Calculated properties

Calculations on the (110) face of orthorhombic Mg3Gd2Ni2 intermetallic (space group Cmmm) (slab thickness = 7.6 Å) with PBEsol yield a net magnetic moment of 2.07 μB per atom.
With r2SCAN+SOC, we obtain for the (001) face of tetragonal Y2SiS (space group I41/amd) (slab thickness = 11.3 Å) a density of states within about 0.2 eV of the Fermi level of 0.112 states/eV per atom.
Calculations on the (010) surface of InGaS2Se (space group Cm) (7.6 Å film) with PBEsol yield an ionization potential of 6.17 eV.
Calculations on monoclinic NiCu5Al4 intermetallic (space group Cm) with PBEsol yield a density of states within about 0.2 eV of the Fermi level of 0.290 states/eV per atom, a shear modulus (Hill average) of 59.31 GPa, a Young's modulus (Hill average) of 155.1 GPa, a Poisson's ratio (Hill average) of 0.308, a longitudinal speed of sound in a polycrystal of 5.886 km/s and a transverse speed of sound in a polycrystal of 3.101 km/s.
Calculations on the (10-10) surface of Sr2Pt3Zn6 (space group P-62m) (20.0 Å film) with SG4 yield a work function of 3.19 eV.
With r2SCAN, we obtain for N_O in monoclinic H2Cu3O2F4 (space group P21/c) (on 1 of 8 sublattice sites) (remark: not the ground state) a substitution energy of 3.68 eV.
Calculations on the (010) surface of SrSbO2Cl (space group P21/m) (4.2 Å film) with PBEsol yield an ionization potential of 5.72 eV.
Calculations on a neutral Ag vacancy in KAgC2 (space group P4/mmm) (32-atom cell, from the pure elements) with r2SCAN yield a formation energy of 3.26 eV.
With GW (G0W0 from r2SCAN), we obtain for Rb2CoS2 (space group Ibam) (remark: not the ground state) a calculated widest gap near the Fermi level of 2.587 eV and a calculated gap between filled and empty levels of 2.587 eV.
With r2SCAN+SOC, we obtain for the (11-20) face of hexagonal iridium monoboride (space group P-6m2) (slab thickness = 4.5 Å) a surface energy of 2.38 J/m².
Calculations on a neutral Fe vacancy (next to 1 Co and 5 Fe) in Nb3Fe7CoAl (space group P3m1) (36-atom cell) with HSE06 (remark: not the ground state) yield a density of states within about 0.4 eV of the Fermi level of 0.469 states/eV per atom, a spin polarisation near the Fermi level of 13.78 %, a net spin moment of the cell of 52.59 μB and a largest spin moment on one atom of 3.111 μB.
With PBEsol, we obtain for Sc_Ga^{×} in tetragonal ScTi2Ga4 intermetallic (space group I4/mmm) (relative to the pure elements, supercell of 28 atoms) a formation energy of 1.48 eV.
Calculations on Br_Se in tetragonal Cs4KCuO2Se (space group P4/mmm) (on 1 of 4 sublattice sites) with r2SCAN yield a substitution energy of 0.08 eV.
Calculations on the (100) face of orthorhombic Sc2NiIn2Sn4 intermetallic (space group Cmmm) (slab thickness = 8.5 Å) with r2SCAN yield a work function of 4.26 eV.
With r2SCAN-L, we obtain for In_Cd (next to 4 S) in monoclinic Pb3Cd3S4Se2 (space group Cm) (on 1 of 9 sublattice sites) a calculated widest gap near the Fermi level of 0.721 eV and a calculated gap between filled and empty levels of 0.000 eV.
With r2SCAN+D3(BJ), we obtain for Ga_Ge in tetragonal lanthanum silver tin germanide LaAg2SnGe (space group I4mm) (on 1 of 5 sublattice sites) a density of states within about 0.4 eV of the Fermi level of 0.282 states/eV per atom.
Calculations on a film, in (0001) orientation, of HfPd3 intermetallic (roughly 12 Å in thickness, outermost Pd sites occupied by Ni) with PBEsol yield a work function of 4.78 eV.
Calculations on the (010) face of orthorhombic scandium gallium aluminum nitride Sc3GaAlN5 (space group Imm2) (slab thickness = 6.6 Å) with HSE06 yield a calculated smallest direct gap of 2.013 eV.
Calculations on rhombohedral Cd4La3GdPd8 intermetallic (space group R-3m) with PBEsol yield a net magnetic moment of 0.45 μB per atom.
With DD-RSH-CAM, we obtain for monoclinic indium gallium aluminum phosphide In3GaAl4P8 (space group Pm) a calculated widest gap near the Fermi level of 2.156 eV and a calculated gap between filled and empty levels of 2.156 eV.
With PBEsol, we obtain for orthorhombic TiNb2Ni3Cu3Al3 (space group Imm2) a volume of 13.2 Å³ per atom.
Calculations on the (101) face of tetragonal Cs2PoCl2Br4 (space group I4/mmm) (slab thickness = 12.5 Å) with r2SCAN yield an electron affinity of 3.49 eV.
With r2SCAN, we obtain for Si_Sb (site 3 of 4) in trigonal InAl5As2Sb4 (space group P3m1) (on 1 of 12 sublattice sites) a lattice constant a of 4.253 Å, a lattice constant c of 21.14 Å, a mean distance from the doped site to its 4 nearest neighbours of 2.448 Å and a change in volume per atom of -1.681 %.
With HSE06, we obtain for trigonal RuCu8Al3 intermetallic (space group P3m1) a formation energy of -0.19 eV per atom.